compound  case  theory  remark  harmonic wavenumber [1/cm]
α-cristobalite SiO2(101) surface with 4.9 single silanol groups per nm²  loss peak (mostly the O-H stretch of weakly hydrogen-bonded OH bonded to Si; the higher in wavenumber of 2 such) in the infrared difference spectrum (after less before, reacting groups only, field normal to the surface, 20 cm-1 line width) of the step O-H* + SiPh(OMe)3 → O-SiPh(OMe)2* + MeOH, 1.6 nm² surface cell  r²SCAN+rVV10  such values missed their lab check in r2SCAN+rVV10; the product may have lower forms  3772